Simulation summary

Pt2PdSi in Fmmm, on the lattice of Pt2PdAl; vdW-DF3-opt1; computed band gap 0.00 eV
rubidium hafnium chloride in R-3; DFT-r2SCAN; mean electronic relative permittivity 2.766; long-wavelength refractive index (mean over directions) 1.663; birefringence (extraordinary less ordinary index) 0.000
Y2ScCu3O6 in C2/m; DFT (LDA); computed band gap 2.50 eV
RbCdPO4 in I-4; WC; computed band gap 3.32 eV